DFT results

Cd3MnMg4S4Te4 in Cm / HSE06 / calculated electronic band gap 2.2 eV